DFT results

- W in Im-3m, ordered alloy with Os on 1 of 16 W sites, neutral W15Os cell of symmetry Pm-3m, in tension along [100], other stresses relaxed: r2SCAN volume strain εV in tension at ε = 1% 0.4 %, volume strain εV in tension at ε = 2.5% 1.1 %, volume strain εV in tension at ε = 5% 2.1 %, volume strain εV in tension at ε = 7.5% 3.0 %, volume strain εV in tension at ε = 10% 3.7 %, volume strain εV in tension at ε = 12.5% 4.2 %
- WOCl4 adsorbed on Si-terminated tetragonal WSi2(112) precovered with 18.5 W per nm², 1.24 nm² cell: rev-vdW-DF2 (remark: this method missed its lab check on clean surfaces; an adsorbed state may be short-lived; it may split as it lands; the layer is metastable) adsorption energy E_ads (negative = bound) -7.32 eV
- reaction Ru(hfac)2(CO)2* → Ru(hfac)2(CO)* + CO* on Ru(0001) precovered with 3.8 CO per nm², 1.59 nm² cell, hfac: hexafluoroacetylacetonate: optB88-vdW//rev-vdW-DF2 (remark: the same calculation in rev-vdW-DF2 missed its lab check on clean surfaces' barriers; any barrier to entering the layer is left out) TS energy vs. gas-phase reactant -2.91 eV
- freestanding (0001)-oriented film of wurtzite ZnO (P63mc, 6 cation layers thick), (2×2) surface cell, NH₂⁻ on the positive face and H⁺ on the negative face, 1 of each added per 36 Å²: r2SCAN+rVV10 (remark: not checked against measurements; unsure, as the film's gap is nearly or fully closed in r2SCAN+rVV10; includes the effect of the field from its faces' net charge; the bare film is only metastable) E(products) − E(reactants) per pair of charges put on the faces when the bare slab takes up NH₃ -3.425 eV
- bare β-Ga2O3(010), surface Ga atom (bonded to 3 O, and to I of the adsorbate; 0.2 Å above the adsorbate-free surface's top heavy atom) beside reacted SiH2I2 (split into SiH2 (on O) and 2 × I (on Ga)), coverage 0.73 per nm²: HSE06 ΔSCF on r2SCAN+rVV10 geometries (remark: its lab check passed, but had no case like this; the surface is metastable, as it has a lower form; other products may be lower) Ga 2p3/2 chemical shift referenced to the substrate's own Ga 2p3/2 line -0.29 eV
- protolytic elimination of HCl from InCl₂I + HI to form InClI₂ in the gas phase: ωB97X-D3(BJ) molar activation entropy from infinitely separated reactants along the singlet reaction path at 1 bar and 298 K -143.8 J/(mol K), vibrational zero-point component of Δ‡H on the singlet PES referenced to the separated reactants -1.8 kJ mol⁻¹
- amorphous ternary oxide containing indium and gallium in a mole ratio of 1 to 5, O atom (bonded to 3 Ga; 3.62 Å from the defect) at an O vacancy holding one H (charge +1; as H on metal; the missing O was bonded to 1 In and 2 Ga; nearest metals Ga at 1.6 Å, Ga at 2.0 Å, In at 2.5 Å, Ga at 3.3 Å and Ga at 3.6 Å): r2SCAN (remark: not checked against measurements; a learned potential made the glass; without the cell's charged background, about 0.2 eV higher per unit of positive charge; with the core hole its sign may differ) initial-state O 1s binding energy relative to the average for oxygen in the defect-free film 0.35 eV, defect-induced initial-state shift in the O 1s binding energy of the same atom 0.07 eV
- wurtzite gallium nitride, As–Li defect pair (As_N–Li_Ga), charge -1, spin 1/2, about C3v symmetry, nucleus: Li with 3 N at 1.96 Å, 1 As at 2.39 Å and 3 Ga at 2.64 Å, part of the defect, 2.39 Å from the atom with the most spin: DD-PBE0 on HSE06 geometries ⁷Li Fermi contact coupling A_iso -3.15 MHz, anisotropic ⁷Li hyperfine constant b (A∥ = a + 2b) 1.98 MHz, quadrupole coupling constant χ(⁷Li) -0.39 MHz, site spin magnetisation (Voronoi-cell integration) 0.041 electrons
- initial complex formed between Ga(CH₃O)₂(CH₃) and CH₃OH in the gas phase before protolytic cleavage to Ga(CH₃O)₃ and CH₄, S = 0: ωB97X-D3(BJ) entropy change from the isolated reactants at 298 K and 1 bar -157.6 J/(mol K), q_Hirshfeld (first reactant fragment) -0.20 e
- aqueous-phase deprotonation reaction [Ca(NH₂OH)(H₂O)₇]²⁺ → [Ca(NH₂OH)(OH)(H₂O)₆]⁺ + H⁺, ligand, in any protonation state: hydroxylamine: PBE0-D3(BJ)/SMD//B3LYP-D4 with no outer waters and a literature proton hydration energy (remark: the same calculation in ωB97M-V/SMD missed its lab check; the method's mean absolute error on like measurements is 4.1 log units) pKa (25 °C) 12.6
- amorphous ternary oxide containing gallium and zinc in a mole ratio of 2 to 1, O atom (bonded to 2 Ga and 1 Zn; 2.85 Å from the defect) at an O vacancy holding one H (charge +1; as H on metal; the missing O was bonded to 3 Ga; nearest metals Ga at 1.7 Å, Ga at 2.1 Å, Ga at 3.0 Å, Ga at 3.0 Å and Zn at 3.1 Å): HSE06 on r2SCAN geometries (remark: such values missed their lab check; a learned potential made the glass) nuclear quadrupole coupling constant C_Q of ¹⁷O -4.83 MHz
- cubic AlAs (aluminum arsenide) in F4̄3m, uniaxial tension along [100] superimposed on a constant hydrostatic pressure of 4 GPa, other stress components relaxed, stress and strain relative to the hydrostatic state: r2SCAN (remark: past the first instability in r2SCAN) min. phonon freq. (27.5% tensile strain, small-supercell q-points, excl. Γ acoustic modes, imaginary if < 0) 1.59 THz, min. phonon freq. (30% tensile strain, small-supercell q-points, excl. Γ acoustic modes, imaginary if < 0) 1.39 THz
- cubic ordered Mg₀.₂₅Zn₀.₇₅Se in P4̄3m, W interstitial (Wᵢ), ordered alloy: r2SCAN nearest-neighbor W-Se distance (charge state +3) 2.70 angstrom, nearest-neighbor W-Zn distance (charge state +2) 2.59 angstrom, nearest-neighbor W-Zn distance (charge state +1) 2.57 angstrom
- bare cubic TaN(100), distorted, surface Ta atom (bonded to 5 N, and to C of the adsorbate; 0.6 Å below the adsorbate-free surface's top heavy atom) beside intact adsorbed CF3COOH, coverage 0.65 per nm²: RPBE ΔSCF on r2SCAN+rVV10 geometries (remark: its lab check passed, but had no case like this; the thin slab distorts; the surface is metastable, as it has a lower form; the slab is probably too thin, so it may be 0.4 eV off) Ta 4f7/2 chemical shift referenced to the substrate's own Ta 4f7/2 line -0.50 eV
- silicon dangling bond back-bonded to three silicon atoms near the interface of Al₂O₃ with Si(001), 0.5 Å into the Si from interface 2, the lower (001) face of Si against Al2O3, total charge 0, reaction: among the atoms of Si-Cl + H2O, a step that breaks Si-Cl, Al-O and O-H and forms Si-O, Al-Cl and O-H: HISS + transition-state theory with a kT/h prefactor (remark: one path at one site in one model; a more direct path may be much lower; more than one step, with one saddle converged; the products have a lower arrangement; not checked against measurements) log10 of the reverse-reaction rate per second with zero-point vibrational energy correction, 125 °C -1.8, log10 of the reverse-reaction rate per second with zero-point vibrational energy correction, 400 °C 4.4
- bare (001)-oriented monoclinic HfO₂ surface, ordered monolayer of the phosphonic acid C11H23O3P (R-PO(OH)2 → RPO3H* + H*, R = undec-10-enyl, H* on a surface anion): BEEF-vdW on rev-vdW-DF2 geometries (remark: this kind of calculation missed its lab check; at one density or more, includes a rearrangement of the surface; at one density or more, protons moved, so the layer isn't quite the equation's product) optimal packing density in terms of energy per molecule, comparing 2.53 and 3.79 2.53 molecules/nm²
- amorphous ternary oxide containing indium and zinc in a mole ratio of 1 to 2, Zn atom (bonded to 4 O; 3.05 Å from the defect) at an O vacancy holding one H (charge -1; as H on metal; the missing O was bonded to 2 In and 2 Zn; nearest metals In at 1.9 Å, Zn at 2.1 Å, Zn at 2.1 Å, In at 2.2 Å and Zn at 3.5 Å): HSE06 on r2SCAN geometries (remark: such values missed their lab check; a learned potential made the glass; it may ionize in a larger cell; metals trap two of the electrons, and in HSE06 such forms are almost never as stable as charge +1) C_Q(⁶⁷Zn) 24.9 MHz
- clean InN(0001)-2×2 with In adatoms, reaction N2H4(g) → NH2* + NH2* (dissociative adsorption; NH2 goes to the In rest atom and NH2 to the In adatom) at an adatom and the nearest rest atom (bare In and bare In), 1.30 nm² cell: r2SCAN+rVV10 zero-point vibrational energy (ZPVE) correction to the adsorption energy of the reactant before it reacts 0.08 eV, ZPE correction to the reaction energy, separated reactants → product -0.03 eV
- amorphous oxide with a metal composition of In:Ga:Zn = 3:2:1, O atom (bonded to 3 In and 1 Ga; 3.00 Å from the defect) at an O vacancy holding one H (charge +1; as H on metal; the missing O was bonded to 1 In, 2 Ga and 1 Zn; nearest metals Ga at 1.9 Å, In at 2.4 Å, Zn at 2.5 Å, Ga at 2.6 Å and Ga at 3.5 Å): r2SCAN (remark: not checked against measurements; a learned potential made the glass; without the cell's charged background, about 0.2 eV higher per unit of positive charge; with the core hole its sign may differ) initial-state O 1s binding energy relative to the average for oxygen in the defect-free film 0.28 eV, defect-induced initial-state shift in the O 1s binding energy of the same atom 0.07 eV
- cleavage of Ta-O in TaO(OH)₂-OTaO(OH)₂ by HOOC-COOH in water, TaO(OH)₂-OTaO(OH)₂ being a cluster model of Ta₂O₅, 1 M etchant, 3 more waters treated explicitly, bond from the metal to the incoming group forms first: PBE0-D3(BJ)/SMD//B3LYP-D4 (remark: this method missed its lab check; the change with temperature is unreliable; the metal has fewer neighbors than in many solids, so may react far more easily than its film; the metal may hold too few waters; ωB97M-V's barriers on metals are below measured ones; forms with a further bridge, which can be much lower, were left out) lg(k/s⁻¹) per bond from Eyring theory at 80 °C and c(etchant) = 1 mol/L 4.1
- T-phase (P42/nmc) Hf₀.₅Zr₀.₅O₂ (101) film with 5 layers of metal ions and vacuum on both sides, hkl relative to a 3.6 Å × 3.6 Å × 5.2 Å cell, alternating Hf and Zr cation planes, each surface covered with 3 HCl per 45 Å² cell: LDA on r2SCAN+rVV10 geometries (remark: not checked against measurements; the bare film is only metastable; it may have no barrier to the lower form; only metastable) binding energy per adsorbed HCl relative to the pristine film (negative for favorable binding) -1.621 eV
- low-cristobalite SiO₂(101) (single-silanol coverage: 4.9 nm⁻²), band of the Si-O stretch of OH bonded to Ga and Si (one mode per cell) at the reacting site after the step O-SiMe3* + GaMe3 → O-GaMe2* + SiMe4 (earlier: SiMe3(NMe2) binds at O-H and loses NMe2 as HNMe2), 1.6 nm² surface cell: PBEsol (remark: the product may have lower forms) average length of the stretching bonds 1.670 angstrom
- adsorbate-free Mo (110) facet, surface Mo atom (bonded to 10 Mo, and to O and C of the adsorbate; level with the adsorbate-free surface's top heavy atom; one of 4 alike) beside intact adsorbed dicobalt hexacarbonyl tert-butylacetylene, surface coverage 0.65 nm⁻²: r2SCAN ΔSCF on r2SCAN+rVV10 geometries (remark: its lab check passed, but had no case like this; partly dissociated, with a bond stretched by over 18%) Mo 3d5/2 core-level binding energy (CLBE, Fermi-level reference, aligned to one measured peak) 227.84 eV, Mo 3d5/2 chemical shift referenced to the substrate's own Mo 3d5/2 line -0.06 eV, initial-state component of the Mo 3d5/2 binding energy shift with respect to the substrate line 0.06 eV, final-state (screening) contribution to the Mo 3d5/2 binding energy shift from the substrate line -0.12 eV
- ZB gallium arsenide, P interstitial (Pᵢ), N_defect = 1e20 cm^-3, charge state -1, free-carrier scattering omitted: PBEsol (partly with r2SCAN force constants) + T-matrix and Boltzmann transport (remark: the same calculation in r2SCAN missed its lab check on dopants that give free carriers; the defect's scattering is probably a little low; from a small supercell, whose images affect the defect strongly) mean phonon-defect scattering rate τ⁻¹ at 0.5 THz from the force-constant perturbation VK alone 0.23 ns⁻¹, mean phonon-defect scattering rate τ⁻¹ at 1 THz from the force-constant perturbation VK alone 7.8 ns⁻¹, mean phonon-defect scattering rate τ⁻¹ at 1.5 THz from the force-constant perturbation VK alone 87 ns⁻¹, mean phonon-defect scattering rate τ⁻¹ at 2 THz from the force-constant perturbation VK alone 82 ns⁻¹, mean phonon-defect scattering rate τ⁻¹ at 3 THz from the force-constant perturbation VK alone 67 ns⁻¹, mean phonon-defect scattering rate τ⁻¹ at 4 THz from the force-constant perturbation VK alone 29 ns⁻¹